Calculated properties

amorphous InGaZnO4 of low density (5.53 g/cm³), In atom (neighbours O at 2.08, 2.12, 2.16, 2.17, 2.27 and 2.58 Å; nearest metal Ga at 2.99 Å; 4.58 Å from the defect) at an O vacancy holding one H (charge 0; as H on metal; the missing O was bonded to 1 In, 1 Ga and 1 Zn; nearest metals Zn at 1.8 Å, In at 2.4 Å, Ga at 2.8 Å, In at 3.2 Å and Zn at 3.4 Å) | HSE06 on r²SCAN geometries (remark: a learned potential made the glass; it may ionize in a larger cell; this form is never the stable one in HSE06) | s-like net spin within the atom's PAW radius: 0.002 electrons | p-orbital spin population in the atom's PAW sphere: 0.000 electrons | net spin of d character in the atom's projector augmented-wave sphere: 0.000 electrons
non-crystalline Al₂O₃ with 7.2 surface OH groups per square nanometer, reaction Mo(cht)(CO)3 → Mo(cht)(CO)2* + CO (Mo(cht)(CO)3 = tricarbonyl(cycloheptatriene)molybdenum) at a full inhibitor layer of ethanol (bound by EtOH + OH* → C2H5O* + H2O; 5.4 per nm²), less one molecule per cell,, simulation cell cross-section 1.11 nm² | rev-vdW-DF2//r²SCAN+rVV10 (remark: not checked against measurements; a spectator ligand has slipped on or left its metal; one patch of a glass that a learned potential made; the slab has a lower form) | reaction energy from the separated reactants to the adsorbed products: 1.85 eV
gas-phase ion-pair formation e⁻ + SiCl3(NHtBu) → SiCl3⁻ + NHtBu⁺ (rearranged) + e⁻ | PBE0-D3(BJ)//ωB97X-D3(BJ) (remark: not checked against measurements) | thermodynamic threshold energy at 0 K: 6.43 eV
monoclinic P21/c HfO₂ doped with 6.25% Ce on the cation sites, ε_xx = ε_yy = 0% referred to the polar phase's (001) plane, this phase's own lowest-energy orientation, one SQS realization, Hf₃₀Ce₂O₆₄ | DFT-PBEsol (remark: not checked against measurements) | mean static dielectric constant at fixed strain: 19.2 | zero-frequency out-of-plane permittivity, strain-clamped, with the long axis along the film normal and an in-plane twofold axis: 16.2 | direction-averaged optical permittivity: 5.14 | lowest eigenvalue of the clamped static dielectric tensor: 15.9 | intermediate principal low-frequency dielectric constant at constant strain, ionic plus electronic: 20.3 | highest principal static relative permittivity at constant strain: 21.3
the gas-phase dissociation GeH2(NMe2) → GeH(NMe2) + H | r²SCAN-D4//ωB97X-D3(BJ) (remark: not checked against measurements) | energy required to break the bond at T = 0 K: 1.81 eV
bare Mo(110), S atom (bonded to H and C, and to 2 Mo of the surface) of intact adsorbed HexSH, coverage 0.89 per nm² | RPBE ΔSCF on r²SCAN+rVV10 geometries (remark: its lab check passed, but had no case like this; at best metastable, as a reacted form is lower) | S 2p3/2 XPS peak position on a Fermi-referenced binding-energy scale calibrated with one measured line: 164.02 eV
isolated neutral Ne–Pb diatomic system, lowest electronic state found, relative to the separated-atom limit | scalar-relativistic CCSD(T) (remark: not checked against measurements; lacks spin-orbit coupling, which matters here) | interatomic potential at 2.6 Å: 0.112 eV | interatomic potential at 2.8 Å: 0.032 eV
Hf-doped wurtzite Zn₀.₆₇Mg₀.₃₃O with Hf on 2.08% of cation sites and charge-compensating vacancies on 2.08% of cation sites, σ = 0, monodomain, single SQS configuration, Zn₃₀Mg₁₆HfO₄₈ | DFT-PBEsol (remark: not checked against measurements) | piezoelectric stress constant e33: 1.73 C m⁻² | piezoelectric stress constant e31: -0.57 C m⁻² | piezoelectric stress constant e15: -0.40 C m⁻² | clamped-film piezoelectric coefficient e31,f: -1.77 C m⁻²
ferroelectric orthorhombic HfO₂, (N_O–Hᵢ) defect complex, lowest-energy structure taken separately for each charge | DFT-r2SCAN (remark: not checked against measurements) | V_rel (q = 0): 2.5 Å³ | slope of the defect formation energy versus biaxial strain in the (001) plane (tensile positive) for charge state 0: -50 meV/% | dE_f/dε (uniaxial stress ∥ [100], tensile ε > 0, q = 0): -16 meV/%
As substituting for one W atom at a depth of 1.5 Å in W(100), As displaced from the lattice site after relaxation | BEEF-vdW on rescaled rev-vdW-DF2 geometries (remark: the same calculation in rev-vdW-DF2 missed its lab check on pure metals; metastable, as the impurity lies over 1 eV lower away from the site) | substitution energy of As for W (As referenced to gas-phase AsH₃ minus 3/2 H₂, W to solid W): 0.61 eV | segregation energy E_seg with respect to the same type of site at a depth of 4.6 Å (negative if this site is favoured): -0.89 eV
NiAl₃ (space group Pnma), complex of one Al atom on an Ni site and one Ni vacancy | DFT-r2SCAN (remark: not checked against measurements; a lower path may exist) | migration volume for diffusion along [100]: 7.8 Å³ | ν_0 (Vineyard), a-axis hop: 85 THz | magnitude of the imaginary frequency at the saddle point for migration along a: 3.6 THz
MgO, Ti_Mg, defects of charge +2 at 1 × 10²⁰ cm⁻³, no scattering by free electrons or holes | r²SCAN + T-matrix and Boltzmann transport (remark: this method missed its lab check on dopants that give free carriers; the defect's scattering is probably a little low) | average phonon-defect relaxation rate 1/τ at 2 THz, force-constant change only: 0.062 ns⁻¹ | average phonon-defect relaxation rate 1/τ at 3 THz, force-constant change only: 0.34 ns⁻¹ | average phonon-defect relaxation rate 1/τ at 4 THz, force-constant change only: 0.98 ns⁻¹ | average phonon-defect relaxation rate 1/τ at 6 THz, force-constant change only: 11 ns⁻¹ | average phonon-defect relaxation rate 1/τ at 8 THz, force-constant change only: 79 ns⁻¹ | average phonon-defect relaxation rate 1/τ at 12 THz, force-constant change only: 160 ns⁻¹
Cu (space group Fm3̄m), Ta_Cu at the (111) extrinsic stacking fault | DFT-r2SCAN (remark: this method missed its lab check) | Δγ per 1% of sites (dilute random solution estimate): -0.4 mJ/m²
InRhLi₂ (space group F4̄3m) | RPBE + Boltzmann transport with electron-phonon scattering (remark: the same calculation in r2SCAN missed its lab check) | ρ_ph(295 K): 8.89 uOhm cm | phonon-limited electron mean free path at 295 K, calculated as ρλ divided by the phonon-limited resistivity: 12.6 nm
amorphous In-Ga-Zn oxide (In:Ga:Zn = 1:1:2), In atom (neighbours O at 2.03, 2.05 and 2.05 Å; H at 1.81 Å; nearest metal Zn at 3.10 Å; 1.81 Å from the defect) at an O vacancy holding one H (charge +1; as H on metal; the missing O was bonded to 1 In, 1 Ga and 2 Zn; nearest metals In at 2.0 Å, Zn at 2.3 Å, Zn at 2.4 Å, Ga at 2.7 Å and Zn at 3.5 Å) | LAK on r²SCAN geometries (remark: such values missed their lab check, which had only other elements; a learned potential made the glass; includes a lasting rearrangement of the glass) | ¹¹⁵In quadrupole coupling C_Q (eQV_zz/h): 116 MHz | η (EFG): 0.89
interstitial H atom at the commensurate interface between the Si-terminated (111) surfaces of NiSi₂ and 3C-SiC, 1.13 nm² of interface per solute atom, surface cell ratio 9:13, relative rotation 13.9°, residual SiC strain 2.9% / 2.9% | RPBE (remark: the same calculation in r2SCAN missed its lab check; an idealized interface, with no sites tried inside the SiC; the conductor would break within itself first) | Δ(2γ_int) per solute atom in the Rice-Wang model, solute on the NiSi₂ fracture surface (negative = embrittling): -0.70 eV